crystal; space group; functional; remark; ΔH_mix relative to BaIn6Ga2 (P4/mmm) and BaIn6Al2 (P4/mmm) [meV per atom]
tetragonal GaAlIn6Ba; P4mm; r2SCAN meta-GGA; doubtful: the cell and its end members may not have kept one structure; 0.172